Computed values

| crystal | space group | functional | modulus of rigidity (G) [GPa] | modulus of elasticity [GPa] |
|---|---|---|---|---|
| TiHg$_2$ | I4/mmm | r²SCAN | 31 | 83 |
| GeSiTe$_3$ | P$\bar{3}$1m | r²SCAN+rVV10 | 13 | 34 |